Simulation summary

monoclinic Sr<sub>4</sub>Li<sub>4</sub>Cu<sub>3</sub>AgO<sub>8</sub> (#6) was studied in PBEsol, where its energy relative to the composition-weighted average of SrLiCuO<sub>2</sub> and SrLiAgO<sub>2</sub> in their P-4m2 forms equals -8.303 meV atom⁻¹ and its hole effective mass m<sub>h</sub>* harmonically averaged over directions equals 1.000 mₑ.